Within r2SCAN+rVV10, a gain peak (mostly the antisymmetric C-H stretch of CH3 bonded to C) in the infrared difference spectrum (after less before, reacting groups only, field normal to the surface, 20 cm-1 line width) of the step N-H* + Mo(NtBu)2(NMe2)2 → N-Mo(NtBu)2(NMe2)* + HNMe2 on β-phase Si3N4 (0001) surface with areal densities of 6.0 NH2/nm² and 6.0 NH/nm² (1.5 nm² cell) (remark: such values missed their lab check in r2SCAN+rVV10; the product may have lower forms) is found to have a harmonic wavenumber of 3097 cm^-1. The B–Li complex (BGa–LiGa) in gallium nitride GaN (charge -2, C1 symmetry, local vibrational mode: the 8th highest of 8 found about its light atoms, in a phonon gap) was studied in r2SCAN (remark: its lab check passed, but had no case like this; further local modes may be missing), where its harmonic wavenumber equals 370 cm^-1, its mode wavenumber in the harmonic approximation (defect B as B-10 rather than B-11) equals 372 cm^-1 and its harmonic LVM frequency for ¹⁵N instead of ¹⁴N at one nitrogen located 1.55 Å from the defect boron equals 365 cm^-1. Within r2SCAN+rVV10, the band of the O-H stretch of weakly hydrogen-bonded OH bonded to Si (the higher in wavenumber of 2 such; one mode per cell) at the reacting site after the step O-H* + MoCl5 → O-MoCl4* + HCl on α-cristobalite SiO2(101) with a single-silanol density of 4.9 nm⁻² (1.6 nm² cell) (remark: such values missed their lab check in r2SCAN+rVV10; the product may have lower forms) is found to have a harmonic wavenumber of 3731 cm^-1 and a harmonic freq. (deuterated, H → D) of 2719 cm^-1. B on Mg's site next to F on O's site in MgO [Fm-3m] (charge +2, Cs symmetry, local vibrational mode: the highest of 4) was studied in HSE06 at r2SCAN's lattice (remark: its lab check passed, but had no case like this), where its harmonic wavenumber equals 1198 cm^-1.